First-principles data

| formula | system | theory | remark | ΔE‡ (relative to the separated gas molecule and glass) [eV] | reaction barrier measured from the molecule's most stable state beside the bond [eV] |
|---|---|---|---|---|---|
| a-SiO2 | reaction Si-O + HCl → Si-Cl + H-O of one molecule with one Si-O bond, at one 1.63 Å bond picked for a low product, with the attacked Si bonded to 4 O, and the leaving O to 2 Si at an angle of 143° to the bond | r2SCAN+rVV10 | barely checked against measurements; a learned potential made the glass; probably about 0.2 eV too low, to judge by coupled cluster on molecules | 0.91 | 1.38 |